Pt2GeSi (space group Pmn21), (100) surface, 3.6 Å film; PBEsol; average nearest-neighbor distance ⟨d$_{NN}$⟩ 2.438 Å; slab thickness between the outermost nuclei 2.986 Å; separation of the closest pair of atoms 2.401 Å